DFT results

r2SCAN meta-GGA gives H-decorated O vacancy near the interface of amorphous HfO$_{2}$ on amorphous SiO$_{2}$ (5.5 Å into the a-HfO$_{2}$ from interface 1) (remark: one site in one model; a lower structure may be missing; not checked against measurements) an E$_{b}$ (positive if bound) vs. interstitial H 3.8 Å into amorphous HfO$_{2}$, E$_{F}$ at mid-gap of amorphous HfO$_{2}$ of 0.19 eV.